DFT results

We ran HSE06 on r2SCAN geometries on an O atom (of a hydroxyl; neighbours In at 2.18 Å (which has 4 O), In at 2.24 Å (6 O), Ga at 2.24 Å (5 O); H at 0.976 Å; 0.98 Å from the defect) at interstitial H (charge -1; as a hydroxyl; nearest metals In at 2.4 Å, Ga at 2.6 Å, In at 2.8 Å, Ga at 3.1 Å and Ga at 3.3 Å) in amorphous indium-gallium oxide (1:1 In:Ga) (remark: such values missed their lab check; a learned potential made the glass; metals trap two of the electrons, and in HSE06 such forms are almost never as stable as charge +1) and found that its NQCC C_Q for ¹⁷O is -5.59 MHz and its EFG tensor asymmetry is 0.56.
When the etch step (*N)SiF3 + H2S(g) → *NH + SiF3(SH)(g) (H2S breaking the last Si-N back bond; once the site has reacted with 2 HF; the site also has a dative bond) on β-phase Si3N4 (0001) surface functionalized with NH2 at 6.0 groups/nm² and NH at 6.0 groups/nm² (simulation cell of 1.50 nm²) is calculated with r2SCAN+rVV10 (remark: this method missed its lab check on barriers; other bonds change too; the reference surface relaxed to a lower form), the energy barrier from the adsorbed reactants to the transition state is 1.21 eV, the barrier height relative to the separated reactants is 0.83 eV, the ΔE‡_rev (adsorbed products → TS) is 1.28 eV and the overall energy barrier (largest increase from any state to a subsequent one, including desorption) is 1.21 eV.
When diffusion of Sn along the coincidence interface between Ir(111) and Ti-terminated TiN(111) (lattices matched 16:13 by surface cells, in-plane rotation 13.9°, TiN lattice strained to fit by 0.8% and 0.8%) is calculated with PBEsol (remark: the same calculation in r2SCAN missed its lab check; an idealized interface; metastable, as the host can rebuild around the defect), the diffusion barrier of the Sn_IrV_Ir pair along [-101] is 2.74 eV and the diffusion barrier of the Sn_IrV_Ir pair along [1-21] is 2.74 eV.
When a Pca2_1 ZrO2 (001) slab in vacuum (6 cation layers) (c polar, 53 Å² 1×2 cell, 2 × (OH⁻ on the P+ surface, H⁺ on the P− surface), 2 Sc replacing Zr in the outermost cation layer at P−, 1 oxygen vacancy per cell) is calculated with r2SCAN on r2SCAN+rVV10 geometries (remark: the same calculation in r2SCAN+rVV10 missed its lab check; the doped film is only metastable with the dopants in the middle; includes a lasting rearrangement of the host with the dopants in the middle; includes a rearrangement of a face with the dopants in the middle), the dopant segregation energy referenced to the mid-film site, negative when segregation is favored is -0.301 eV per Sc.
We ran r2SCAN on Al3 Ni2 (P-3m1, No. 164) and found that its bulk modulus B0 is 145 GPa.
When Sn on In's site next to a vacancy of P in zinc-blende InP (F-43m) (charge +1, spin 1/2, about Cs symmetry, nucleus: In with 3 P at 2.55 to 2.58 Å, with the most spin, mean of 2 alike) is calculated with DD-PBE0 on HSE06 geometries (remark: this charge is never the stable one), the net spin within the atom's Voronoi cell is 0.167 electrons.
When a Cd atom occupying an Al lattice site in Al1 N2 Ti1 (I41/amd, No. 141) (alloy with ordered site occupancies) is calculated with PBEsol on r2SCAN geometries (remark: not checked against measurements), the Cd impurity formation energy, referenced to bulk Cd and bulk Al is 4.81 eV.
When the band of the symmetric Cu-N stretch of N bonded to two C and two Cu (mixed with the motion of the slab's own bonds; one mode per cell) at the reacting site after the step SiMe3(NMe2) → SiMe3* + NMe2* on pristine Cu(100) slab (in-plane cell area of 1.0 nm²) is calculated with PBEsol (remark: the product may have lower forms), the average length of the stretching bonds is 1.982 angstrom.
When the reaction Ir(C2H4)2(acac)* → Ir(C2H4)(acac)* + C2H4* on Ir(211) precovered with 7.7 NH per nm² (1.82 nm² cell, acac: acetylacetonate) is calculated with harmonic transition-state theory on r2SCAN+rVV10//rev-vdW-DF2 (remark: the same calculation in rev-vdW-DF2 missed its lab check on clean surfaces' barriers; the barrier may be far too high, as the path may not begin at the reactant's lowest pose; may be too fast, as any rise to the separated fragments isn't counted), the log10 of the forward rate coefficient in s⁻¹ at 200 °C is 5.7, the log10 of the forward rate coefficient in s⁻¹ at 300 °C is 7.2 and the log10 of the forward rate coefficient in s⁻¹ at 400 °C is 8.2.
When a 3-atom Zn cluster on bare NiAl(110) (lowest flat-lying form) is calculated with r2SCAN+rVV10, the shortest intracluster Zn–Zn distance is 2.68 angstrom, the distance to the nearest surface Ni atom is 2.33 angstrom, the overall charge state of the cluster from Bader charge analysis is 0.09 e, the net Hirshfeld spin moment of the cluster is 0.0 Bohr magnetons and the E_adh (vs. isolated cluster at its as-adsorbed geometry, positive if bound) is 4.58 eV.
We ran r2SCAN on Mn on Zr's site in HfZrO4 (Cmmm) and found that its number of singly occupied orbitals in the +2 charge state is 1, its number of singly occupied orbitals in the 0 charge state is 3, its number of singly occupied orbitals in the -1 charge state is 4, its number of singly occupied orbitals in the -2 charge state is 5, its m_loc(Mn), q = +2, PAW-sphere projection is 2.64 Bohr magnetons and its m_loc(Mn), q = 0, PAW-sphere projection is 2.92 Bohr magnetons.
When ZrO2 (polar orthorhombic, No. 29) doped with Y on 6.25% of cation sites and Cl on 3.12% of anion sites (stress-free boundary conditions, one quasirandom Zr30Y2O62Cl2 simulation cell, whole-cell polarization switching that swaps polar and spacer layers) is calculated with r2SCAN (remark: not checked against measurements), the reaction energy of polarization switching, E_final − E_initial, without dopant rearrangement is 47.6 meV per formula unit and the c-axis spontaneous polarization, half the polarization change on switching is 42.3 μC/cm2.
When a wurtzite Zn0.67Mg0.33O(0001) capacitor with short-circuited Ta(110) electrodes (d = 8 cation planes, chain-ordered alloy (zigzag chains of the minority cation), bcc Ta with in-plane lattice fixed to the film's, single domain) is calculated with r2SCAN+rVV10 (remark: not checked against measurements), the second in-plane principal strain ε2 of the electrode lattice-matched to the film (tension positive) is 2.1 % and the electrode ε1 (higher principal value, matched to film, tensile +) is 4.3 %.
When a Zn atom occupying a Ge lattice site in Ge4 S1 Se3 (P-1, No. 2) (ordered alloy, Wyckoff 2i, site coordination 1 S + 2 Se, d_avg = 2.53 Å) is calculated with HSE06 (remark: a charge may not be stable), the highest stable charge state is 0.00 e and the q_min (lowest stable charge state) is -2 e.
When an O vacancy in the near-interface region of SiO2 on polar-face GaN (3.0 Å into the amorphous SiO2 from interface 1, the Ga face, (0001), of GaN against SiO2, total charge 0, reaction: among the atoms of Si-Si + a free H atom, a step that breaks Ga-O and forms Si-H) is calculated with HSE06 (remark: one path at one site in one model; a more direct path may be much lower; the start was held apart, and is no minimum; a doubtful saddle; no saddle lies above both ends; not checked against measurements), the forward reaction barrier is 0.00 eV.
We ran r2SCAN+rVV10 on the band of the Ge-H stretch of GeH bonded to Si (one mode per cell) at the reacting site after the step GeH3* → GeH* + H2(g) (at two bonded surface atoms (Si-GeH3 and Si-H)) on otherwise H-covered Si(110) (1.3 nm² cell) (remark: not checked against measurements; the product may have lower forms) and found that its IIR per cell (E ⊥ surface) is 3.4 km/mol.